Computed values

clean Mo(110) compared with amorphous TiO2 with an OH density of 4.1 nm⁻², initial uptake of MoO2Cl2 after the inhibitor (dimethylamino)trimethylsilane (100 Pa; a layer with a one-molecule gap in each cell wherever it stays), precursor at 10 Pa; transition-state theory on optB88-vdW//r2SCAN+rVV10 (no better than guessing on published processes) (remark: r2SCAN+rVV10 missed its lab check on sticking probabilities; first steps on ideal surfaces, not a film's selectivity; one patch of a glass that a learned potential made; this approach missed its lab check on selectivity; uptake on Mo(110) may be too high; uptake on TiO2 may be too low); lg of the substrate-to-substrate uptake rate ratio, Mo(110) divided by TiO2, T = 250 °C 3.8; lg of the substrate-to-substrate uptake rate ratio, Mo(110) divided by TiO2, T = 400 °C 4.2; lg of the substrate-to-substrate uptake rate ratio, Mo(110) divided by TiO2, T = 550 °C 4.4